amorphous SiO2 with 4.1 OH per nm², intact adsorbed EtSH, coverage 0.69 per nm² by r2SCAN on r2SCAN+rVV10 geometries (remark: one small patch, and a learned potential made the glass; the surface is metastable, as it has a lower form) => ΔE_vac (adsorbate-covered minus adsorbate-free surface) 0.14 eV
Al2O3(0001) (α phase, clean surface), reacted AlMe3 (split into CH3Al (on O) and 2 × CH3 (on Al)), adsorbate coverage of 0.73 per nm² by r2SCAN on r2SCAN+rVV10 geometries (remark: other products may be lower) => ΔE_vac (adsorbate-covered minus adsorbate-free surface) 0.75 eV
Si(100)-(2×1) with two H atoms per dimer, one at each end, reacted SF6 (split into F4S (with no bond to the surface) and 2 × F (on Si)), adsorbate coverage of 0.85 per nm² by r2SCAN on r2SCAN+rVV10 geometries (remark: other products may be lower) => ΔE_vac (adsorbate-covered minus adsorbate-free surface) 0.37 eV